formula	system	method	closest approach of the molecule's H to any surface W atom [angstrom]	precursor Mo height relative to the top of the undisturbed layer (highest heavy atom) [angstrom]	adsorbate net charge from Bader analysis [e]
pristine W(110)	tetrakis(dimethylamido)molybdenum adsorbed on a full inhibitor layer of aniline (bound by aniline → C6H6N* + ½ H2; 2.0 per nm²), surface cell area 1.48 nm²	r2SCAN+rVV10	3.06	3.6	0.12